Tricarbonyl(trimethylenemethane)ruthenium adsorbed on a full inhibitor layer of dichlorodimethylsilane (bound by SiMe2Cl2 → SiC2H6Cl* + Cl*; 1.7 per nm²), less one molecule per cell, on bare TiN(100) surface (surface cell area 1.78 nm²) was studied in r2SCAN+rVV10 (remark: its electronic state is in doubt), where its shortest O–Ti distance between the molecule and the surface (O in the molecule, Ti in the surface) equals 2.40 Å, its h(Ru) of the precursor above the uppermost heavy atom of the unperturbed layer equals 1.1 Å and its sum of the Bader net atomic charges over the adsorbed molecule equals -0.09 e.
Within optB88-vdW//r2SCAN+rVV10, the reaction O-H* + HfCl4 → O-HfCl3* + HCl at a full inhibitor layer of (dimethylamino)trimethylsilane (bound by SiMe3(NMe2) + H* → SiC3H9* + C2H7N; 3.1 per nm²), less one molecule per cell, on OH-terminated monoclinic HfO₂(1̄11) (2.3 terminal and 2.3 bridging OH nm⁻²) (surface cell area 1.31 nm²) (remark: not checked against measurements; the reference layer relaxed to a lower form) is found to have an energy of the separated products relative to the separated reactants of -1.32 eV.
Within optB88-vdW//r2SCAN+rVV10, methoxo(methyl)bis(methylcyclopentadienyl)hafnium adsorbed on a-Si₂N₂O with NH₂, OH and NH surface densities of 1.7, 3.4 and 3.4 nm⁻² (surface cell area 1.18 nm²) (remark: not checked against measurements; one patch of a glass that a learned potential made; the slab has a lower form) is found to have an adsorption energy for molecular (undissociated) adsorption, negative if favourable of -1.38 eV.
Within optB88-vdW//r2SCAN+rVV10, bis(ethylcyclopentadienyl)ruthenium adsorbed on a full inhibitor layer of pyridine (bound by pyridine → pyridine*; 1.9 per nm²) on disordered RuO₂ adlayer on Ru(0001) with surface OH coverage of 3.8 per nm² (model of native RuOx on Ru) (surface cell area 1.57 nm²) (remark: not checked against measurements; its electronic state is in doubt; one patch of a glass that a learned potential made; the reference layer relaxed to a lower form) is found to have an adsorption energy for molecular (undissociated) adsorption, negative if favourable of -1.39 eV.